A neutral Y-on-Li antisite (Y_{Li}) (site 3 of 4) in Li6LaYBi4 (P2/m) (supercell size: 24 atoms) was studied in GGA-PBE, where its average outward movement of the atoms coordinating the defect site equals 0.054 Å and its max. displacement of host atoms equals 0.195 Å.